DFT results

otherwise hydrogen-covered (0001) face of 4H-SiC, reaction CH3* + H* → CH2* + H2(g) (elimination from an adsorbed fragment; the group's H leaves with the other site's H, and its C atom bonds to that site) at two neighbouring top atoms (Si-CH3 and Si-H), slab area 0.98 nm² per cell; r2SCAN+rVV10; H-H distance at the transition state (a bond that the reaction forms): 0.86 Å; TS bond length of the new C-Si bond: 2.66 angstrom; saddle-point distance R(C···H) of the bond broken in the reaction: 1.96 angstrom; saddle-point distance R(Si···H) of the bond broken in the reaction: 1.89 angstrom; lower limit on ν_i of the TS imaginary mode: 838 cm-1
amorphous Si3N4 with 4.3 NH2 and 4.3 NH per 100 Å² of surface, reaction N-H* + AsH3 → N-AsH2* + H2, simulation cell cross-section 1.16 nm²; r2SCAN+rVV10 (remark: one patch of a glass that a learned potential made; the saddle covers only part of the step; the slab has a lower form); H-H separation at the saddle point (bond formed in the reaction): 2.03 angstrom; d_TS(As–N) of the bond formed in the reaction: 2.07 angstrom; N–H separation at the saddle point for the bond that breaks: 1.02 angstrom; As–H separation at the saddle point for the bond that breaks: 1.79 angstrom; lower bound on the saddle-point imaginary frequency: 234 cm-1
H-covered Ge(001) 2×1 with one Sb atom bonded to the first atom as its dimer partner, reaction H* + H* → H2(g) (recombinative desorption) at neighbouring atoms of two dimers in one row (Ge-H and Ge-H), bare Sb (no H), cell area 2.56 nm²; r2SCAN+rVV10; transition-state interatomic distance of the H–H bond made in the reaction: 0.91 angstrom; TS bond length of the shorter of the two Ge–H bonds that are cleaved: 1.98 angstrom; transition-state interatomic distance of the Ge–H bond broken in the reaction, larger of two values: 1.99 angstrom; minimum possible magnitude of the imaginary frequency at the saddle point: 80 cm-1
hydroxylated α-cristobalite SiO2(101) with 4.9 single silanols per nm², reaction O-Ta(NMe2)4* + H → O-Ta(NMe2)3(NMeCH2)* + H2 (hydrogen abstraction by a radical; following O-H* + Ta(NMe2)5 → O-Ta(NMe2)4* + HNMe2; the grafted Ta is bonded to one O of the surface), periodic surface cell, 1.63 nm²; r2SCAN+rVV10; transition-state interatomic distance of the H–H bond made in the reaction: 1.17 angstrom; transition-state interatomic distance of the C–H bond broken in the reaction: 1.20 angstrom; minimum possible magnitude of the imaginary frequency at the saddle point: 601 cm-1
Si(100)-(2×1), with one H on each dimer atom, reaction Si-H* + EtOH → Si-OEt* + H2 (EtOH = ethanol), 1.18 nm² cell; r2SCAN+rVV10; H-H separation at the saddle point (bond formed in the reaction): 1.16 angstrom; d_TS(O–Si) of the bond formed in the reaction: 1.86 angstrom; Si–H separation at the saddle point for the bond that breaks: 1.79 angstrom; O–H separation at the saddle point for the bond that breaks: 1.12 angstrom; lower bound on the saddle-point imaginary frequency: 1093 cm-1
Ge(001)-(2×1):H surface, apart from the reacting sites, reaction SiH2* → Si* + H2(g) (elimination from an adsorbed fragment; the group's H leaves with one of its own H atoms) bridging neighbouring atoms of two dimers in one row (Ge and Ge), periodic surface cell, 2.56 nm²; r2SCAN+rVV10; transition-state interatomic distance of the H–H bond made in the reaction: 1.06 angstrom; TS bond length of the shorter of the two Si–H bonds that are cleaved: 1.59 angstrom; transition-state interatomic distance of the Si–H bond broken in the reaction, larger of two values: 1.64 angstrom; minimum possible magnitude of the imaginary frequency at the saddle point: 956 cm-1
amorphous Si2N2O surface model with NH2, OH and NH groups at respective areal densities of 1.7, 3.4 and 3.4 nm⁻², reaction O-H* + Ge2H6 → O-GeH2(GeH3)* + H2, simulation cell cross-section 1.18 nm²; r2SCAN+rVV10 (remark: one patch of a glass that a learned potential made; the slab has a lower form); H-H separation at the saddle point (bond formed in the reaction): 0.84 angstrom; d_TS(Ge–O) of the bond formed in the reaction: 2.89 angstrom; O–H separation at the saddle point for the bond that breaks: 1.50 angstrom; Ge–H separation at the saddle point for the bond that breaks: 2.06 angstrom; lower bound on the saddle-point imaginary frequency: 467 cm-1; ZPE correction to the transition-state energy, relative to the separated reactants: 0.00 eV
bare TiC(100), reaction H2 → H* + H*, 1.21 nm² cell; r2SCAN+rVV10; H-H distance at the transition state, for a bond that the reaction breaks: 1.22 angstrom; lower bound on the saddle-point imaginary frequency: 854 cm-1; ZPE correction to the transition-state energy, relative to the separated reactants: 0.05 eV
otherwise clean Ge(001)-(2×1) surface, reaction H* + H* → H2(g) (recombinative desorption) at the two atoms of one dimer (Ge-H and Si-H), periodic surface cell, 2.56 nm²; r2SCAN+rVV10 (remark: other bonds change too; the surface rearranged as it relaxed); transition-state interatomic distance of the H–H bond made in the reaction: 1.06 angstrom; transition-state interatomic distance of the Ge–H bond broken in the reaction: 2.06 angstrom; transition-state interatomic distance of the Si–H bond broken in the reaction: 1.63 angstrom; minimum possible magnitude of the imaginary frequency at the saddle point: 954 cm-1
otherwise clean Ge(001)-(2×1) surface, reaction H* + H* → H2(g) (recombinative desorption) at neighbouring atoms of two dimers in one row (Ge-H and Sn-H), periodic surface cell, 2.56 nm²; r2SCAN+rVV10; transition-state interatomic distance of the H–H bond made in the reaction: 1.13 angstrom; transition-state interatomic distance of the Ge–H bond broken in the reaction: 1.76 angstrom; transition-state interatomic distance of the Sn–H bond broken in the reaction: 1.96 angstrom; minimum possible magnitude of the imaginary frequency at the saddle point: 1142 cm-1
hydrogen-covered silicon (001)-2×1 surface with a single subsurface tin atom immediately under the reacting site, reaction H* + H* → H2(g) (recombinative desorption) at neighbouring atoms of two dimers in one row (Si-H and Si-H), periodic surface cell, 2.36 nm²; r2SCAN+rVV10; transition-state interatomic distance of the H–H bond made in the reaction: 0.77 angstrom; TS bond length of the shorter of the two Si–H bonds that are cleaved: 2.49 angstrom; transition-state interatomic distance of the Si–H bond broken in the reaction, larger of two values: 2.53 angstrom; minimum possible magnitude of the imaginary frequency at the saddle point: 205 cm-1
hydrogen-covered silicon (001)-2×1 surface with a single subsurface arsenic atom immediately under the reacting site, reaction H* + H* → H2(g) (recombinative desorption) at the two atoms of one dimer (Si-H and Si-H), periodic surface cell, 2.36 nm²; r2SCAN+rVV10; transition-state interatomic distance of the H–H bond made in the reaction: 1.03 angstrom; TS bond length of the shorter of the two Si–H bonds that are cleaved: 1.78 angstrom; transition-state interatomic distance of the Si–H bond broken in the reaction, larger of two values: 1.82 angstrom; minimum possible magnitude of the imaginary frequency at the saddle point: 1336 cm-1
AlN(10-10), with one NH2 on each top Al and one H on each top N, reaction N-AlMe2* + H → N-AlMe(CH2)* + H2 (hydrogen abstraction by a radical; following N-H* + AlMe3 → N-AlMe2* + CH4; the grafted Al is bonded to one N and one NH2 of the surface), 0.93 nm² cell; r2SCAN+rVV10; H-H distance at the transition state (a bond that the reaction forms): 0.96 Å; saddle-point distance R(C···H) of the bond broken in the reaction: 1.33 angstrom; lower limit on ν_i of the TS imaginary mode: 1007 cm-1
otherwise clean Ge(001)-2×1 in which one As atom replaces the first atom's dimer partner, reaction H* + H* → H2(g) (recombinative desorption) at neighbouring atoms of two dimers in one row (Ge-H and Ge-H), periodic surface cell, 2.56 nm²; r2SCAN+rVV10; transition-state interatomic distance of the H–H bond made in the reaction: 0.94 angstrom; TS bond length of the shorter of the two Ge–H bonds that are cleaved: 1.93 angstrom; transition-state interatomic distance of the Ge–H bond broken in the reaction, larger of two values: 1.94 angstrom; minimum possible magnitude of the imaginary frequency at the saddle point: 197 cm-1
H-covered diamond(111), reaction H* + H* → H2(g) (recombinative desorption) at two neighbouring top atoms (C-H and C-H), slab area 0.88 nm² per cell; r2SCAN+rVV10; H-H distance at the transition state (a bond that the reaction forms): 0.81 Å; C-H distance at the transition state (a bond that the reaction breaks, shorter of two): 1.97 Å; C-H distance at the transition state (a bond that the reaction breaks, longer of two): 1.99 Å; lower limit on ν_i of the TS imaginary mode: 631 cm-1
GaN(10-10) with adsorbed NH2 (one per top Ga) and H (one per top N), reaction N-GaMe2* + H → N-GaMe(CH2)* + H2 (hydrogen abstraction by a radical; following N-H* + GaMe3 → N-GaMe2* + CH4; the grafted Ga is bonded to one N and one NH2 of the surface), periodic surface cell, 0.99 nm²; r2SCAN+rVV10; transition-state interatomic distance of the H–H bond made in the reaction: 0.95 angstrom; transition-state interatomic distance of the C–H bond broken in the reaction: 1.34 angstrom; minimum possible magnitude of the imaginary frequency at the saddle point: 1080 cm-1
bare Cu(111) slab, reaction H2 → H* + H*, simulation cell cross-section 0.88 nm²; r2SCAN+rVV10; H-H distance at the transition state, for a bond that the reaction breaks: 0.91 angstrom; lower bound on the saddle-point imaginary frequency: 392 cm-1; ZPE correction to the transition-state energy, relative to the separated reactants: 0.00 eV
otherwise clean Si(001)-2×1 in which one Sb atom replaces the first atom's dimer partner, reaction H* + H* → H2(g) (recombinative desorption) at neighbouring atoms of two dimers in one row (Si-H and Si-H), periodic surface cell, 2.36 nm²; r2SCAN+rVV10 (remark: a bare dimer is flat rather than buckled in some state); transition-state interatomic distance of the H–H bond made in the reaction: 0.81 angstrom; TS bond length of the shorter of the two Si–H bonds that are cleaved: 2.20 angstrom; transition-state interatomic distance of the Si–H bond broken in the reaction, larger of two values: 2.24 angstrom; minimum possible magnitude of the imaginary frequency at the saddle point: 293 cm-1
otherwise clean GaN(10-10), with one Al atom in the nearest like top site that isn't bonded to the site, reaction H* + H* → H2(g) (recombinative desorption) at two bonded surface atoms (Ga-H and N-H), periodic surface cell, 1.32 nm²; r2SCAN+rVV10; transition-state interatomic distance of the H–H bond made in the reaction: 0.94 angstrom; transition-state interatomic distance of the Ga–H bond broken in the reaction: 1.88 angstrom; transition-state interatomic distance of the N–H bond broken in the reaction: 1.55 angstrom; minimum possible magnitude of the imaginary frequency at the saddle point: 1190 cm-1
H-terminated Ge0.875Sn0.125(001)-(2×1), pseudomorphically strained to Ge (−1.9%), reaction H* + H* → H2(g) (recombinative desorption) at neighbouring atoms of two dimers in one row (Ge-H and Ge-H), periodic surface cell, 2.56 nm²; r2SCAN+rVV10 (remark: one random arrangement of the alloy); transition-state interatomic distance of the H–H bond made in the reaction: 0.81 angstrom; TS bond length of the shorter of the two Ge–H bonds that are cleaved: 2.14 angstrom; transition-state interatomic distance of the Ge–H bond broken in the reaction, larger of two values: 2.21 angstrom; minimum possible magnitude of the imaginary frequency at the saddle point: 65 cm-1